| Crystal | Space group | Case | Method | Remark | Volume [Å³ per atom] |
|---|---|---|---|---|---|
| PdCuAuIn | Pmmm | at 3 GPa | GGA-PBEsol | - | 15.4 |
| NbTiGe2Si2 | C2 | - | PET-OMAD-S (machine-learned potential) | - | 14.9 |
| Al3Ni2 | I4/mmm | under uniaxial strain of -2.4% in the [100] direction | N12 | - | 12.1 |
| K4Au4SnSi | C2 | - | GGA-PBEsol | - | 27.4 |
| Co2Ru2MoNb | Cm | - | GGA-PBEsol | - | 13.1 |
| Al3CoW2 | R-3m | -1.5% (0001) biaxial strain | EAM (force field) | doubtful: it relaxed to a cell whose proportions differ from the given one's by over 8% | 15.0 |
| Ir6FeW | P4/mmm | - | HSE | - | 14.1 |
| AlInScAg | Pmmm | - | MACE-MPA-0 (machine-learned potential) | - | 19.7 |